First-principles data

Zn3STe2 (space group P3m1) / AK13 / average electron effective mass 0.28 m_0
wurtzite MgTe (space group P63mc), +3.6% shear strain between [1-100] and [11-20] / DFT-r2SCAN / average electron effective mass 0.19 m_0
Cl$_{6}$Cs$_{2}$HgPb (space group Fm$\bar{3}$m), -3.6% strain applied along the [111] axis / DFT (LDA) (remark: doubtful) / average electron effective mass 0.27 m_0
Pb$_{2}$S$_{2}$SeZn (space group C2) / DFT-PBEsol (remark: doubtful: the gap is so narrow that the bands may be inverted) / average electron effective mass 0.28 m_0
Ba4YBiO8 (space group Cmmm) / DFT-PBEsol / average electron effective mass 0.53 m_0
Al$_{3}$As$_{3}$BSb (space group Amm2) / LAK (remark: doubtful) / average electron effective mass 0.22 m_0
CuGaMg$_{2}$Se$_{4}$ (space group I$\bar{4}$), pressure: 6 GPa / DFT-PBEsol / average electron effective mass 0.15 m_0
C$_{12}$H$_{12}$CrO$_{6}$ (space group R3), pressure: 1 GPa / EV93 (remark: doubtful: the result may have an error that comes from the set-up or the analysis) / average electron effective mass 6.22 m_0
Al2Se3 (space group Pna21), at 6 GPa / DFT-r2SCAN (remark: doubtful) / average electron effective mass 0.38 m_0
C$_{6}$H$_{12}$N$_{3}$OP (space group R3m), pressure: 4 GPa / MS1 / average electron effective mass 0.96 m_0
PtS$_{8}$Sn$_{2}$Zr (space group C2/m) / DFT-r2SCAN / average electron effective mass 0.42 m_0
ClFYb (space group P4/nmm), pressure: 3 GPa / DFT-r2SCAN (remark: doubtful: two programs disagree under PBEsol) / average electron effective mass 0.47 m_0
AgSSeY (space group P2$_{1}$), pressure: 4 GPa / DFT-PBEsol / average electron effective mass 0.47 m_0
As$_{2}$CdLaLi (space group P3m1), +0.75% (0001) biaxial strain / mTASK (remark: doubtful) / average electron effective mass 0.72 m_0
C5H5ClIAs (space group P2_1/m), under 2 GPa pressure / HSE06+D3(BJ) (remark: doubtful) / average electron effective mass 1.38 m_0
Ge$_{2}$H$_{4}$O$_{2}$SSe (space group Pc), pressure: 4 GPa / HSE06+D3 / average electron effective mass 0.62 m_0
P$_{2}$RaZn$_{2}$ (space group P$\bar{3}$m1) / TM / average electron effective mass 0.35 m_0
C$_{10}$H$_{6}$S$_{2}$ (space group P$\bar{1}$), pressure: 0.5 GPa / PBEsol+D3(BJ) / average electron effective mass 1.64 m_0
CsCuSe (space group Cmcm) / DFT-PBEsol / average electron effective mass 0.35 m_0
F$_{4}$SbTl (space group C2) / DFT (LDA) / average electron effective mass 0.82 m_0
C13H10N4O5 (space group C2), at 1 GPa / r2SCAN+D3(BJ)-ATM (remark: doubtful) / average electron effective mass 3.26 m_0
HfO$_{5}$SeZr (space group Pm) / HSE06+D3 (remark: doubtful: the differences between the cells may be largely numerical noise or rounding) / average electron effective mass 0.58 m_0
BaCaCl$_{6}$In$_{2}$ (space group R3) / DFT-PBEsol / average electron effective mass 0.95 m_0
KO$_{3}$Ru (space group P2$_{1}$/c) / DFT-r2SCAN (remark: doubtful) / average electron effective mass 4.60 m_0